We ran PBE0 on Pb3ZrTiSnO9 (space group Cm) (remark: doubtful: it includes the strain energy of another functional's geometry) and found that its mixing energy relative to Pb$_3$Ti$_2$SnO$_9$ and Pb$_3$Zr$_2$SnO$_9$ in the Cm structure is 1.859 meV/atom.